| Crystal | Space group | System | Method | Remark | Result |
|---|---|---|---|---|---|
| Ga2CO | R3m | - | WC | doubtful: it includes the strain energy of another functional's geometry | enthalpy of formation -0.46 eV atom⁻¹ |
| SnGe5Se2Te4 | Cm | +2% uniaxial strain along [001] | PBE | - | electron effective mass m* 0.16 m0 |
| ZnSiN2 | R3m | - | PBEsol | - | mean atomic volume 10.5 Å^3/atom |
| zinc-blende ZnS | - | - | r2SCAN | - | structural energy difference relative to the P63mc form -0.33 meV/atom |